{"formula": "amorphous SiO2 with 4.1 OH per nm²", "case": "reaction O-H* + O-HfBr3* → (O)2HfBr2* + HBr (later ligand exchange; following O-H* + HfBr4 → O-HfBr3* + HBr; the grafted Hf is bonded to one O and one OH of the surface), 1.45 nm² cell", "xc": "RPBE//r2SCAN+rVV10", "remark": "not checked against measurements; one patch of a glass that a learned potential made", "ΔE_rxn (separated products) [eV]": 0.40, "E_rxn to the isolated products, best site sampled [eV]": 0.10, "energy change of reaction up to the adsorbed products [eV]": 0.53, "desorption energy of the gaseous product [eV]": -0.13}
{"formula": "atomic F adlayer on Si/Ti-terminated Ti5Si3(0001)", "case": "in-plane cell area 1.44 nm²", "xc": "RPBE//rev-vdW-DF2", "remark": "not checked against measurements; the surface itself rearranges; at best metastable in rev-vdW-DF2; its magnetic state may differ from rev-vdW-DF2's; the program warned about an electronic state; may be far too high, as forms that rebuild the surface were set aside", "E_f per adsorbate at 18.1 nm⁻² (average, referenced to F2(g)) [eV]": -3.26}
{"formula": "reaction CH3COOH + SiF(NH2)2(NHSiH3) → SiF(NH2)2(OC(O)(CH3)) + SiH3(NH2) in aqueous solution", "case": "un-ionized molecules at 1 M in pure water, without explicit solvation", "xc": "PBE0-D3(BJ)/SMD//B3LYP-D4", "remark": "checked against only a few measurements", "ΔG_rxn at 25 °C [kJ/mol]": -13.2}
{"formula": "bare NiSi(010), in the setting Pnma, whose b is the shortest axis", "case": "etch step CHF3(g) → CHF2 (on 1 Si) + F (on 1 Si) (CHF3 breaking its C-F bond), 1.13 nm² cell", "xc": "transition-state theory on r2SCAN+rVV10", "remark": "not checked against measurements; a structure isn't fully relaxed; the surface is metastable, as it has a lower form", "log10 of the pseudo-first-order rate constant in s⁻¹ per free site, from the gas at 1 Torr and 25 °C": -6.4, "log10 of the pseudo-first-order rate constant in s⁻¹ per free site, from the gas at 1 Torr and 250 °C": -2.6, "log10 of the pseudo-first-order rate constant in s⁻¹ per free site, from the gas at 1 Torr and 600 °C": -0.3, "log10(k/s⁻¹) from the adsorbed state at 25 °C": 0.0, "log10(k/s⁻¹) from the adsorbed state at 250 °C": 5.2, "log10(k/s⁻¹) from the adsorbed state at 600 °C": 8.0}
{"formula": "amorphous indium gallium zinc oxide with an atomic ratio of In:Ga:Zn = 5:1:3", "case": "Zn atom (bonded to 4 O; 2.75 Å from the defect) at an O vacancy holding one H (charge -1; as H on metal; the missing O was bonded to 1 Ga and 2 Zn; nearest metals Zn at 2.0 Å, Zn at 2.0 Å, Ga at 2.1 Å, In at 2.6 Å and Ga at 3.3 Å)", "xc": "LAK on r2SCAN geometries", "remark": "such values missed their lab check; a learned potential made the glass; metals trap two of the electrons, and in HSE06 such forms are almost never as stable as charge +1", "⁶⁷Zn C_Q [MHz]": 39.4}
{"formula": "wurtzite GaN", "sg": "P63mc", "case": "Zr on Ga's site, charge +1, no free-carrier scattering, 1e20 defects/cm³", "xc": "r2SCAN + T-matrix and Boltzmann transport", "remark": "this method missed its lab check on dopants that give free carriers; the defect's scattering is probably a little low", "300 K lattice thermal conductivity k_⊥c [W/mK]": 158, "κ_ph(300 K) along c [W/mK]": 145}
{"formula": "the reaction SiI3CH3* → SiI2CH3* + I* on Si-terminated NbSi2(10-12)", "xc": "optB88-vdW//rev-vdW-DF2", "remark": "the same calculation in rev-vdW-DF2 missed its lab check", "saddle-point energy with respect to the gaseous reactant [eV]": -0.59}
{"formula": "gas-phase reaction Al(CH2CHCH2)Cl2 → AlHCl2 + CH2CCH2", "xc": "ωB97M-V//PBE0-D3(BJ)", "remark": "this method missed its lab check on main-group barriers; a bond opens before this saddle, over an unknown barrier", "activation enthalpy at 298 K (one step) [kJ/mol]": 189.5}
{"formula": "the gas-phase reaction Hf(CH3O)3Cp + SiF(OH)(OSiH3)2 → Hf(OSiF(OSiH3)2)(CH3O)2Cp + CH3OH", "case": "second reactant: a molecular model of a silanol beside a fluoride; surface modeled: silica", "xc": "ωB97M-V//ωB97X-D3(BJ)", "remark": "not checked against measurements; the saddle lies below the separated products", "298 K activation enthalpy for the singlet channel measured from the separated-reactant asymptote [kJ/mol]": -57.9}
{"formula": "amorphous HfO2 surface with an OH density of 6.7 nm⁻²", "case": "dichlorobis(cyclopentadienyl)hafnium adsorbed on a full inhibitor layer of (dimethylamino)trimethylsilane (bound by SiMe3(NMe2) + H* → SiC3H9* + C2H7N; 2.5 per nm²), less one molecule per cell,, A = 1.19 nm² per cell", "xc": "transition-state theory on optB88-vdW//r2SCAN+rVV10", "remark": "not checked against measurements; one patch of a glass that a learned potential made; with estimated vibrations", "Arrhenius E_des for intact molecular desorption at 250 °C [eV]": 1.19, "log10 k_des (k_des in s⁻¹) for desorption of the intact molecule at 150 °C": 3.4, "log10 k_des (k_des in s⁻¹) for desorption of the intact molecule at 250 °C": 6.1, "log10 k_des (k_des in s⁻¹) for desorption of the intact molecule at 350 °C": 8.0}
{"formula": "beta-Si3N4", "sg": "P63/m", "case": "C_N–C_Si, charge -1, on the N site with 3 Si at 1.73 to 1.74 Å, atom: Si with 3 N at 1.73 to 1.75 Å and 1 C at 1.81 Å, 1.8 Å from the defect", "xc": "PBEsol ΔSCF on r2SCAN geometries", "remark": "such values missed their lab check; the frozen core may make Si's shifts 10 to 20% too large", "ΔBE(Si 2p) vs. defect-free bulk [eV]": -1.02}
{"formula": "amorphous indium gallium zinc oxide with an atomic ratio of In:Ga:Zn = 1:1:4", "case": "O atom (bonded to 2 In, 1 Ga and 1 Zn; to 1 In, 2 Ga and 1 Zn without the defect; 1.42 Å from the defect) at an O vacancy (charge +2; the missing O was bonded to 2 In, 1 Ga and 1 Zn; nearest metals In at 1.9 Å, Zn at 2.0 Å, Ga at 2.4 Å, In at 2.6 Å and Zn at 3.2 Å)", "xc": "HSE06 on r2SCAN geometries", "remark": "such values missed their lab check; a learned potential made the glass; the sign means little, as η is near 1", "¹⁷O quadrupolar coupling constant C_Q [MHz]": -2.30}